Calculated properties

At the DFT-PBEsol level, cation-deficient wurtzite Al0.75Sc0.25N with 2.08% of cation sites vacant to compensate Ge on 6.25% of cation sites (zero pressure, single Al32Sc12Ge3N48 SQS realization, lowest switching path found with all atoms free to move independently, 48 f.u.) (remark: not checked against measurements) shows a switching barrier of 66.9 meV per formula unit.
At the ωB97M-V//ωB97X-D3(BJ) level, the gas-phase dissociation Ru(C6H6)(C4H6)⁺ → Ru(C6H6) + 1,3-C4H6⁺ (ligand: butadiene) (remark: not checked against measurements) shows a dissociation energy at 0 K of 5.85 eV.
At the r2SCAN-D4/SMD//B3LYP-D4 level, the process H2O2 + GeF(GeH3)3 → H2O + GeF(GeH3)2(OGeH3) in the aqueous phase (undissociated solutes at 1 mol L⁻¹ in pure water, no explicit solvent molecules) (remark: checked against only a few measurements) shows a Gibbs energy of reaction at 25 °C of -360.2 kJ/mol.
According to r2SCAN+rVV10 + transition-state theory with a kT/h prefactor, a Ge dangling bond (backed by two Si and one Ge) near the interface of SiO2 on relaxed Si0.75Ge0.25(001) (1.4 Å into the Si0.75Ge0.25 from interface 1, total charge 0, reaction: Ge• + H2 → Ge-H + H) (remark: one path at one site in one model; the released atom ends up bonded, not free; the reactants have a lower arrangement; the same calculation in HSE06 missed its lab check) has a log10 of the zero-point-corrected forward rate per second (at 125 °C) of -0.9 and a log10 of the zero-point-corrected forward rate per second (at 400 °C) of 5.0.
At the ωB97M-V//ωB97X-D3(BJ) level, gaseous CF3CH2CF3 (name: 1,1,1,3,3,3-hexafluoropropane) shows a F 2p share of the orbital emptied by vertical ionization of 62 %, a C 2p share of the orbital emptied by vertical ionization of 33 % and a root-mean-square radius of the orbital emptied by vertical ionization of 1.9 Å.
At the optB88-vdW//rev-vdW-DF2 level, NHN* → N2* + H* on Ir(111) (remark: the same calculation in rev-vdW-DF2 missed its lab check; the saddle is mainly another motion than the bond's breaking) shows an activation barrier from the adsorbed reactant of 0.64 eV.
At the r2SCAN+rVV10//rev-vdW-DF2 level, AlCl3 on Rh(211) (remark: the same calculation in rev-vdW-DF2 missed its lab check; some starts fell apart, so it may be short-lived; the slab's lower magnetic state isn't used) shows an adsorption energy (negative if bound) of -3.55 eV and a formation energy (against Al(s), HCl(g) and H2(g)) of -6.67 eV.
According to transition-state theory on r2SCAN on r2SCAN+rVV10 geometries, one Cl2 molecule in amorphous SiOCN with 11 at.% H (Si40O40N18C10H14 model) (remark: not checked against measurements; the glass is a bond-switching model; may hold only below about 10^4 Pa; for the intact gas, which may also react with the glass; may be too low, as a cell with no path isn't counted; uncertain by an order of magnitude or more; a real film may be far more permeable) has a log10 of the permeability in mol/(m s Pa) (dilute gas, 25 °C, median over 2 cells) of -31.5.
According to binary-encounter-Bethe (BEB) theory on Hartree-Fock orbitals with an ωB97M-V threshold, gaseous WSCl4 (name: tetrachlorosulfidotungsten) (remark: not checked against measurements; Hartree-Fock's electronic state may differ from DFT's) has a total electron-impact ionization cross section at 12 eV of 0.314 Å², a total electron-impact ionization cross section at 15 eV of 2.12 Å², a total electron-impact ionization cross section at 20 eV of 6.89 Å², a total electron-impact ionization cross section at 30 eV of 13.1 Å², a total electron-impact ionization cross section at 50 eV of 18.1 Å² and a total electron-impact ionization cross section at 70 eV of 19.0 Å².
According to rev-vdW-DF2, the detachment of a ligand from Ru(acac)3* to form Ru(acac)2* and acac* on the (10-11) facet of ruthenium (acac: acetylacetonate) (remark: this method puts whole depositions too far uphill; close to its periodic image, so may depend on the cell's size) has a reaction energy (each species adsorbed separately) of -0.85 eV.
According to r2SCAN+rVV10, wurtzite-structure AlN containing 25 at.% zinc and 8.33 at.% tungsten relative to total cations (fully relaxed, one Al32Zn12W4N48 SQS, uniform switching through the layered hexagonal (P6_3/mmc) structure) (remark: an electronic state is unsure) has a volume per cation site (at the transition state) of 20.84 Å³ and a c/a ratio (at the transition state) of 1.285.
According to rev-vdW-DF2, N2 adsorbed on bare θ-TaN(0001), ending in Ta (coverage 1.12 per nm², intact) (remark: the same calculation in r2SCAN+rVV10 missed its lab check; the surface is metastable, as it has a lower form) has an adsorption energy (negative if bound) of -2.73 eV.
At the HSE06-D3(BJ)//r2SCAN+rVV10 level, the reaction Zr(OCH3)* + 3 F* → Zr vacancy + ZrF3(OCH3)(g) at a top Zr atom (originally bonded to 6 F) on (-111) surface of β-ZrF4 (cell area 1.80 nm²) (remark: not checked against measurements) shows a desorption energy of the etch product of 2.69 eV.
At the scalar-relativistic r2SCAN level, a two-atom system of uncharged Mo and Lu in free space (unrestricted formalism, lowest electronic state obtained) shows an expectation value of S² (0.35 Å apart) of 8.76, an expectation value of S² (0.4 Å apart) of 0.76, an expectation value of S² (0.45 Å apart) of 0.75, an expectation value of S² (0.5 Å apart) of 0.76, an expectation value of S² (0.6 Å apart) of 0.76 and an expectation value of S² (0.7 Å apart) of 0.75.
At the a collision-limit estimate on PBE0-D3(BJ) level, the gas-phase reaction ZnH(SiH3) → Zn(SiH3) + H (remark: not checked against measurements) shows a log10 of an upper bound on the high-pressure rate constant in s⁻¹ (200 °C) of -16.6, a log10 of an upper bound on the high-pressure rate constant in s⁻¹ (300 °C) of -10.7 and a log10 of an upper bound on the high-pressure rate constant in s⁻¹ (400 °C) of -6.7.
According to PBEsol ΔSCF on r2SCAN+rVV10 geometries, a C atom (bonded to 3 H and In; one of 3 alike) of intact adsorbed InMe3 on α-quartz SiO2(0001) surface at a geminal hydroxyl coverage of 9.7 nm⁻² (θ = 0.70 nm⁻²) (remark: its lab check passed, but had no case like this) has a core-level C 1s binding energy (from the vacuum level of the adsorbate-free surface, calibrated to one measured line) of 288.70 eV.
According to DFT (r2SCAN), an O atom (bonded to 2 In and 1 Ga; 1.80 Å from the defect) at interstitial H (charge +1; as a hydroxyl; nearest metals In at 2.5 Å, In at 2.7 Å, In at 2.7 Å, Ga at 2.7 Å and Ga at 2.8 Å) in InGaZnO4 (amorphous) (remark: not checked against measurements; a learned potential made the glass; without the cell's charged background, about 0.2 eV higher per unit of positive charge; with the core hole its sign may differ) has an initial-state O 1s binding-energy shift (relative to its element's mean in the defect-free film) of 0.28 eV and an initial-state O 1s binding-energy shift (relative to the same atom without the defect) of 0.25 eV.
According to ωB97M-V//r2SCAN+rVV10, the reaction Ti* + F* + Hacac(g) → Ti(acac)* + HF(g) at a top Ti atom (originally bonded to 4 O and 2 F) on fluorinated anatase TiO2(101), with 10.3 F per nm² (1.16 nm² cell) (remark: not checked against measurements) has a reaction energy of the ligand's uptake of -0.22 eV.
According to r2SCAN+rVV10 in VASP, pseudomorphic Ru on O-terminated TiN(111) (1 ML O at the next N positions) (remark: this method missed its lab check on wetting; an idealized termination) has a binding energy per atom of the first monolayer against free atoms (positive if bound) of 3.89 eV.
At the BEEF-vdW on rev-vdW-DF2 geometries level, an ordered monolayer of the thiol C11H24OS (R-SH → RS* + ½ H2, R = 11-hydroxyundecyl) on unmodified molybdenum (110) (4.77 × 10¹⁴ molecules/cm², 1 per cell) (remark: not checked against measurements) shows a reaction energy per molecule (from the uncoated surface and the gas, negative if favourable) of -2.88 eV and a work function of the uncoated surface of 4.79 eV.
According to hybrid DFT (HSE06), C on O's site next to Ti on Hf's site in HfO2 [Pca21] (in its lowest form at each charge) (remark: the pair may not be bound; the supercell may bias an open shell's anisotropy; not checked against measurements) has a lowest principal value of the elastic dipole (positive if it expands the crystal) (charge -3, Fermi level at the valence band top) of 7.3 eV, a middle principal value of the elastic dipole (positive if it expands the crystal) (charge -3, Fermi level at the valence band top) of 17.4 eV and a highest principal value of the elastic dipole (positive if it expands the crystal) (charge -3, Fermi level at the valence band top) of 21.5 eV.
At the r2SCAN + T-matrix and Boltzmann transport level, a Pt-on-Mg substitution in B1 MgO (1E20 defects/cc, defect charge +2, free-carrier scattering off) (remark: this method missed its lab check on dopants that give free carriers) shows a lattice thermal conductivity at 300 K (with only the defect's mass change) of 41.6 W/(m K).
According to ωB97M-V//ωB97X-D3(BJ), an intermediate of the gas-phase oxidative addition Rh(acac) + SiH2Cl2 → Rh(SiH2Cl)(acac)Cl (triplet, with both the old and the new bonds, off the path; acac: acetylacetonate) (remark: not checked against measurements; a ground state's spin is unsure) has an enthalpy at 298 K relative to the separated reactants of -112.7 kJ/mol.
According to dielectric-dependent range-separated hybrid r2SCAN, Re on Se's site in free-standing monolayer 2H-WSe2 (remark: such values missed their lab check) has a transition level above valence band (+1/0) of 0.30 eV, a transition level below conduction band (+1/0) of 2.27 eV, a transition level relative to the vacuum level (+1/0) of -5.46 eV, a transition level above valence band (0/-1) of 2.10 eV, a transition level below conduction band (0/-1) of 0.48 eV and a transition level relative to the vacuum level (0/-1) of -3.67 eV.